An ordered monolayer of the amine C12H27N (R-NH2 → RNH2*, R = dodecyl) on bare W(110) (4.04 molecules per nm², 2 per cell) was studied in rev-vdW-DF2 (remark: this kind of calculation missed its lab check; such changes were mostly too negative), where its work function change upon coating equals -2.72 eV.
An ordered monolayer of the alkyne C14H26 (R-C≡CH → RCC* + ½ H2, R = dodecyl) on clean Cu(100) (3.94 molecules per nm², 1 per cell) was studied in r²SCAN+rVV10 on rev-vdW-DF2 geometries (remark: this kind of calculation missed its lab check; such changes were mostly too negative), where its work function change upon coating equals -1.59 eV.